{"compound": "RbNa2Bi", "space_group": "Pmmn, no. 59", "method": "hybrid DFT (HSE06)", "remark": "doubtful: it includes the strain energy of another functional's geometry", "formation enthalpy [eV/atom]": -0.4}
{"compound": "C6H16O14", "space_group": "P-1, no. 2", "system": "at 8 GPa", "method": "r2SCAN+D3(BJ)", "m_e* [m₀]": 0.69}
{"compound": "Ti2ZrSe2Te4", "space_group": "P3m1, no. 156", "system": "+0.8% biaxial strain in the (0001) plane", "method": "r2SCAN+rVV10", "lattice constant a [angstrom]": 3.753, "lattice constant c [angstrom]": 20.70, "crystallographic density D_x [g/cm^3]": 5.624, "avg. NN distance r_NN [angstrom]": 2.773, "shortest center-to-vertex distance in the Ti coordination polyhedron [angstrom]": 2.649, "largest Ti–ligand distance in the first coordination shell [angstrom]": 2.794}
{"compound": "NiIn5", "space_group": "I4/mcm, no. 140", "method": "hybrid DFT (HSE06)", "remark": "doubtful: it includes the strain energy of another functional's geometry", "structural energy difference relative to the Pmma form [meV per atom]": 22.38}
{"compound": "In4AlN3P2", "space_group": "Cm, no. 8", "method": "HISS", "remark": "doubtful", "calculated E_g^dir [eV]": 0.541}
{"compound": "ZrNb2Si3Ge3", "space_group": "C2, no. 5", "method": "SOGGA11", "volume per atom [Å³ per atom]": 17}
{"compound": "zirconium disilicide", "space_group": "Cmcm, no. 63", "system": "at 20 GPa", "method": "hybrid DFT (HSE06)", "calculated band-gap energy [eV]": 0.0, "experimental value": "ZrSi2 (Cmcm) at ambient pressure: band gap = 0 eV (metallic, no gap)"}
{"compound": "EuHCl", "space_group": "P4/nmm", "system": "-1% uniaxial strain along [110]", "method": "DFT (PBEsol)", "lattice constant a [angstrom]": 3.895, "lattice constant c [angstrom]": 6.824, "crystallographic density D_x [g/cm^3]": 6.045, "avg. NN distance r_NN [angstrom]": 2.564, "shortest center-to-vertex distance in the Eu coordination polyhedron [angstrom]": 2.385, "largest Eu–ligand distance in the first coordination shell [angstrom]": 2.385, "experimental value": "unstrained EuHCl (PbFCl type, P4/nmm): a = 4.074, c = 6.896 Å"}
{"compound": "magnesium dicarbide", "space_group": "P4_2/mnm, no. 136", "method": "PET-MAD-S 1.6 (machine-learned potential)", "volume per atom [Å³ per atom]": 13}
{"compound": "Cu3AsS4", "space_group": "P-43m", "method": "DFT (PBEsol)", "formation enthalpy [eV/atom]": 0.0, "experimental value": "Cu3AsS4 (phase not stated): formation enthalpy = -172.2 kJ/mol (298 K, EMF)"}
{"compound": "PdF2-type cobaltous fluoride", "system": "spins up-up-down-down", "method": "DFT (PBEsol)", "magnetic moment [Bohr magnetons per atom]": 0.0}
{"compound": "Y2TiAu6", "space_group": "P6/mmm", "method": "DFT (PBEsol)", "magnetic moment [Bohr magnetons per atom]": 0.1}